Simulation summary

crystal	theory	result
In0.3125Al0.625Ga0.0625P0.625Sb0.375/InP heterojunction on a (001) InP substrate	HSE06 + spin-orbit coupling	conduction band discontinuity ΔEc (positive if higher in InP) -0.501 eV; valence band discontinuity ΔEv (positive if higher in In0.3125Al0.625Ga0.0625P0.625Sb0.375) 0.366 eV; calculated bandgap of In0.3125Al0.625Ga0.0625P0.625Sb0.375 1.52 eV; calculated bandgap of InP 1.38 eV
In0.5625Ga0.4375As0.3125P0.6875/In0.1875Ga0.8125As0.3125P0.6875 heterojunction on a (001) In0.5625Ga0.4375As0.3125P0.6875 substrate	HSE06 + spin-orbit coupling	conduction band discontinuity ΔEc (positive if higher in In0.1875Ga0.8125As0.3125P0.6875) 0.224 eV; valence band discontinuity ΔEv (positive if higher in In0.5625Ga0.4375As0.3125P0.6875) -0.146 eV; calculated bandgap of In0.5625Ga0.4375As0.3125P0.6875 1.39 eV; calculated bandgap of In0.1875Ga0.8125As0.3125P0.6875 1.47 eV